DFT-PBEsol run on CsInVCl6 (P312, no. 149), (11-20) face, 13.0 Å slab (remark: not the ground state) finished: E_vac − E_CBM = 4.11 eV
HISS+SOC run on BaGaGeH (P3m1), (11-20) surface, 4.3 Å film finished: ionisation energy = 3.84 eV
optB88-vdW run on Hf2ZrSeTe5 (P3m1, no. 156), Bi dopant on a Hf site (Bi_Hf) (next to 6 Te), 1-in-8 replacement finished: density of states within about 0.4 eV of the Fermi energy = 0.276 states/eV per atom
DFT-PBEsol run on Y2ScIn3Se6 (C2/m, no. 12), Gd dopant on an Y site (Gd_Y), 1-in-6 replacement finished: lattice parameter a = 6.950 angstrom, length of lattice vector b = 11.99 angstrom, unit-cell edge length c = 7.904 angstrom, average distance from the impurity site to the 6 nearest atoms = 2.859 angstrom, relative variation of the volume per atom = 0.197 %
PBEsol+DMFT run on ZrRuI6 (P31m, no. 157), neutral Zr antisite on the I site (Zr_I) (site 2 of 2), 24-atom supercell finished: long-time d-shell moment in the paramagnet (maximum over sites) = 0.853 μ_B, largest instantaneous d-electron local moment = 1.510 μ_B
DFT-r2SCAN run on TaFeSi (Pnma, no. 62), Mo dopant on a Ta site (Mo_Ta), 1-in-8 replacement finished: density of states within about 0.4 eV of the Fermi energy = 0.628 states/eV per atom
HSE12s run on Zr4NiGa (P4/mcc, no. 124) finished: calculated E_gap = 0.00 eV
DFT (LDA) run on FePt2, (10-10)-oriented slab, ~13 Å thick finished: density of states within about 0.2 eV of the Fermi energy = 0.863 states/eV per atom, spin polarisation near the Fermi level = -43.94 %, largest local spin magnetic moment μ_spin = 3.161 μ_B
r2SCAN+D3(BJ) run on ZnGePAs (Cc), (010) surface, 7.8 Å film finished: E_vac − E_CBM = 4.58 eV
PET-MAD-S 1.6 (machine-learned potential) run on Ir4Bi3SbSe4 (R3, no. 146) finished: bulk modulus B0 = 122 GPa
DFT-HSE06 run on Ag4TeO5 (I4/m, no. 87), (001) face, 3.9 Å slab (remark: doubtful: this k-mesh is coarse for a metal) finished: E_vac − E_CBM = 5.02 eV
DFT-r2SCAN run on Sn3Ge2Si7 (P3m1, no. 156), Pb dopant on a Sn site (Pb_Sn) (site 3 of 3), 1-in-9 replacement finished: lattice parameter a = 4.080 angstrom, unit-cell edge length c = 20.05 angstrom, average distance from the impurity site to the 4 nearest atoms = 2.607 angstrom, relative variation of the volume per atom = 0.444 %
HSE06+D3(BJ) run on TiTe (P4/nmm, no. 129), neutral Ti antisite on the Te site (Ti_Te), 32-atom simulation cell, Ti-rich chemical potentials (remark: doubtful: it includes the strain energy of another functional's geometry) finished: formation energy E_f = 1.63 eV
GAM run on SrCu2O2 (I41/amd, no. 141), Pt dopant on a Cu site (Pt_Cu), 1-in-12 replacement finished: net spin magnetisation per cell = 0.928 μ_B, largest local spin magnetic moment μ_spin = 0.300 μ_B
DFT-r2SCAN run on YMoN3 (C2/c, no. 15), (001) face, 11.5 Å slab finished: average nearest-neighbor distance = 1.907 angstrom, film thickness (nucleus to nucleus) = 10.72 angstrom, separation of the closest pair of atoms = 1.729 angstrom
SOGGA11 run on ScRhPt2 (P4/mmm, no. 123), W dopant on a Sc site (W_Sc), 1-in-8 replacement finished: density of states within about 0.4 eV of the Fermi energy = 0.751 states/eV per atom